Simulation summary

r²SCAN run on Gd2Au (Pnma) finished: elastic constant (C44) = 28.2 GPa, elastic constant (C55) = 11.7 GPa, elastic constant (C66) = 29.4 GPa
r²SCAN run on LaAu4Si2 (Cmmm) finished: electrons per atom (filled shells, La 5d) = 2.3, band centre from the Fermi level (filled shells, La 5d) = -3.15 eV, electrons per atom (filled shells, La 4f) = 0.2, band centre from the Fermi level (filled shells, La 4f) = -2.49 eV, electrons per atom (filled shells, Au 5d) = 9.6, band centre from the Fermi level (filled shells, Au 5d) = -5.08 eV
r2SCAN+U run on CoGeF6 (R-3) finished: mean Bader basin volume (Co) = 9.2 Å³, mean Bader basin volume (Ge) = 5.4 Å³, mean Bader basin volume (F) = 13.4 Å³
r2SCAN+rVV10 run on La2Y2CSb2 (I4/mmm) finished: volume = 27.4 Å³/atom
r²SCAN run on BaRh2Ge2 (P2_1/c) finished: nearest neighbours (Rh–Ge) = 2.38 Å, nearest neighbours (Ba–Rh) = 3.25 Å
r²SCAN run on Y2ScCu4Si4 (Immm) finished: electrons per atom (filled shells, Si 3p) = 3.3, band centre from the Fermi level (filled shells, Si 3p) = -3.03 eV
r²SCAN run on KMn(SeO4)2 (P-1) finished: mean spins with what they induce (Mn) = 4 μB
r2SCAN+rVV10 run on Fr2ZrSe3 (Cmcm) finished: electrons per atom (filled shells, Zr 4d) = 2.7, electrons per atom (filled shells, Se 4p) = 4.9, band centre from the valence band top (filled shells, Se 4p) = -1.59 eV